Simulation summary

GaCuAg (space group R3m) by PET-OMAD-S (machine-learned potential) => shear modulus (Hill average) 35.27 GPa, Young's modulus (Hill average) 95.52 GPa, elastic constant C11 149.4 GPa, elastic constant C12 86.61 GPa, elastic constant C13 84.44 GPa, elastic constant C33 174.5 GPa